First-principles data

| Compound | Case | Theory | Remark | Energy of the solute at its most stable segregation site minus that at an interstitial site in bulk NiSi [eV] |
|---|---|---|---|---|
| nitrogen interstitial impurity at the (111) twin interface in MnP-type NiSi | one segregated atom for every 1.14 nm² of boundary | r2SCAN | not checked against measurements | -1.10 |